Calculated properties

- NbSn2Al3Ca3O14 [P321]: r2SCAN meta-GGA E_form -2.83 eV/atom
- NiO2F [C2221]: RPA@r2SCAN (remark: doubtful: it includes the strain energy of another functional's geometry) E_form -0.71 eV/atom
- PdFeCaSi2 [I-4m2]: r2SCAN meta-GGA E_form -0.51 eV/atom
- Au2GaGe2 [Cmc21]: SevenNet-l3i5 (machine-learned potential) E_form -0.01 eV/atom